First-principles data

* gas-phase reaction Al(CH3)3 + Si(NH2)(OSiH3)3 → Al(NHSi(OSiH3)3)(CH3)2 + CH4, second reactant: a molecular model of an amino group on oxide; surface modeled: silicon oxynitride: ωB97M-V//ωB97X-D3(BJ) (remark: not checked against measurements; the new group bends back onto the metal, which a surface may not allow) enthalpy of reaction at 298 K -119.7 kJ/mol, Gibbs free energy of reaction at 100 °C and 1 bar -92.8 kJ/mol, Gibbs free energy of reaction at 200 °C and 1 bar -86.0 kJ/mol, Gibbs free energy of reaction at 300 °C and 1 bar -79.1 kJ/mol, Gibbs free energy of reaction at 400 °C and 1 bar -72.2 kJ/mol